{"formula": "Mn23B6", "sg": "Fm-3m", "xc": "r2SCAN", "magnetisation [T]": 0.24, "spin polarisation at Fermi level [%]": -35}